{"formula": "the hcp Ru(0001) / Si-terminated fluorite NiSi2(111) junction", "case": "listed from the bottom up, matched at 13:7 surface cells, strained by up to 1.7%, each crystal's close-packed rows turned from the last one's by 5°", "xc": "DFT (r2SCAN)", "remark": "this method missed its lab check; an idealized interface", "work of adhesion (between the lower Ru and the upper NiSi2) [J/m²]": 3.60}
{"formula": "the fcc Ir(111) / Ti-terminated C49 TiSi2(010) junction", "case": "listed from the bottom up, matched at 12:6 surface cells, strained by up to 2.1%, each crystal's close-packed rows turned from the last one's by 14°", "xc": "DFT (r2SCAN)", "remark": "this method missed its lab check; an idealized interface", "work of adhesion (between the lower Ir and the upper TiSi2) [J/m²]": 4.24}
{"formula": "B20 CoSi(001) / 4 atomic planes of bcc Ta(110) / B20 CoSi(001) junction", "case": "layers named in order from the bottom, domain matching 5:12:5 in surface cells, strain within 3.2%, close-packed rows offset in azimuth by 8° then 8° relative to the preceding layer", "xc": "RPBE", "remark": "the same calculation in r2SCAN missed its lab check; an idealized interface", "work of adhesion (between the Ta and the upper CoSi) [J/m²]": 3.40}
{"formula": "hcp Ru(0001) / 3 atomic planes of N-terminated rock-salt TiN(111) / fcc Rh(111) junction", "case": "layers named in order from the bottom, domain matching 9:7:9 in surface cells, strain within 1.4%, close-packed rows offset in azimuth by 19° then 19° relative to the preceding layer", "xc": "RPBE", "remark": "the same calculation in r2SCAN missed its lab check; an idealized interface", "work of adhesion (between the lower Ru and the TiN) [J/m²]": 2.31, "work of adhesion (between the TiN and the upper Rh) [J/m²]": 1.09}
{"formula": "Ru(0001) under a methylated silica monolayer that faces it with 4 hydroxyl groups per Si8O12 cell", "case": "representing a low-k dielectric", "xc": "RPBE+D4", "remark": "not checked against measurements; an idealized interface; its dispersion energy is unsure", "work of adhesion [J/m²]": 0.374}
{"formula": "Cu(001) (A1)/Ru(10-10) (A3) heterojunction", "case": "written bottom/top, 11:6 surface unit cells matched, mismatch strain up to 1.8%, each crystal twisted by 18° from the previous one (close-packed rows)", "xc": "DFT (r2SCAN)", "remark": "this method missed its lab check; an idealized interface", "work of adhesion (between the lower Cu and the upper Ru) [J/m²]": 3.38}
{"formula": "fcc Al(111) / Si-terminated fluorite NiSi2(111) junction", "case": "written bottom/top, 13:7 surface unit cells matched, mismatch strain up to 0.5%, each crystal twisted by 5° from the previous one (close-packed rows)", "xc": "DFT (PBEsol)", "remark": "the same calculation in r2SCAN missed its lab check; an idealized interface", "work of adhesion (between the lower Al and the upper NiSi2) [J/m²]": 1.67}
{"formula": "fcc Ir(111)/TiN(111)/fcc Ir(111) junction with 7 atomic layers of Ti-terminated rock-salt TiN", "case": "lowest layer named first, shared in-plane supercell holding 16:13:16 surface cells, peak strain 0.5%, angle between close-packed rows across the lower interface 14°, across the upper 14°, metal on the two sides in twinned orientations", "xc": "DFT (PBEsol)", "remark": "the same calculation in r2SCAN missed its lab check; an idealized interface", "work of adhesion (between the TiN and the upper Ir) [J/m²]": 5.88}
{"formula": "the hcp Re(0001) / hcp Ru(0001) junction", "case": "listed from the bottom up, strained by up to 1%, close-packed rows parallel", "xc": "DFT (PBEsol)", "remark": "the same calculation in r2SCAN missed its lab check; an idealized interface", "work of adhesion (between the lower Re and the upper Ru) [J/m²]": 6.31}
{"formula": "the hcp Ru(0001) / MnP-type PdSi(010) junction", "case": "listed from the bottom up, matched at 16:3 surface cells, strained by up to 1.6%, each crystal's close-packed rows turned from the last one's by 9°", "xc": "RPBE", "remark": "the same calculation in r2SCAN missed its lab check; an idealized interface; a lower structure may exist", "work of adhesion (between the lower Ru and the upper PdSi) [J/m²]": 2.95}
{"formula": "C11b MoSi2(110) / C54 TiSi2(001) junction", "case": "listed from the bottom up, strained by up to 2.8%, close-packed rows parallel, with a the shortest axis and c the longest", "xc": "RPBE", "remark": "the same calculation in r2SCAN missed its lab check; an idealized interface", "work of adhesion (between the lower MoSi2 and the upper TiSi2) [J/m²]": 3.64}
{"formula": "fcc Ir(111)/hcp Ti(0001)/fcc Ir(111) heterostructure with an Ti thickness of 7 atomic planes", "case": "lowest layer named first, shared in-plane supercell holding 16:13:16 surface cells, peak strain 1.8%, angle between close-packed rows across the lower interface 14°, across the upper 14°, metal on the two sides in twinned orientations", "xc": "RPBE", "remark": "the same calculation in r2SCAN missed its lab check; an idealized interface", "work of adhesion (between the Ti and the upper Ir) [J/m²]": 4.87}
{"formula": "hcp Ru(0001) / C11b Re2Al(103) junction", "case": "from bottom to top, 18:6 cell coincidence, strain no more than 2.8%, close-packed rows aligned", "xc": "RPBE", "remark": "the same calculation in r2SCAN missed its lab check; an idealized interface; a lower structure may exist", "work of adhesion (between the lower Ru and the upper Re2Al) [J/m²]": 4.41}
{"formula": "bcc W(110) / 3 atomic planes of N-terminated rock-salt TiN(111) / fcc Cu(111) junction", "case": "layers named in order from the bottom, domain matching 10:9:12 in surface cells, strain within 2.2%, close-packed rows offset in azimuth by 0° then 29° relative to the preceding layer", "xc": "DFT (r2SCAN)", "remark": "this method missed its lab check; an idealized interface", "work of adhesion (between the lower W and the TiN) [J/m²]": 8.16, "work of adhesion (between the TiN and the upper Cu) [J/m²]": 1.87}
{"formula": "fcc Cu(111) / one sheet of h-BN / fcc Cu(111) junction", "case": "listed from the bottom up, strained by up to 0.3%, close-packed rows parallel, the two leads twinned, taking the sheet's zigzag rows", "xc": "r2SCAN+rVV10", "remark": "the same calculation in r2SCAN missed its lab check; an idealized interface", "work of adhesion (between the h-BN and the upper Cu) [J/m²]": 0.59}
{"formula": "the bcc Mo(110) / 3 atomic planes of Ta-terminated rock-salt TaN(111) / hcp Ru(0001) junction", "case": "listed from the bottom up, matched at 10:9:12 surface cells, strained by up to 2.5%, each crystal's close-packed rows turned from the last one's by 0° then 29°", "xc": "DFT (PBEsol)", "remark": "the same calculation in r2SCAN missed its lab check; an idealized interface", "work of adhesion (between the lower Mo and the TaN) [J/m²]": 6.02, "work of adhesion (between the TaN and the upper Ru) [J/m²]": 5.97}